Calculated properties

According to PBEsol, the (100) CGe3Si2 surface (#44) (5.4 Å thick) has a surface energy σ of 0.9 J/m2.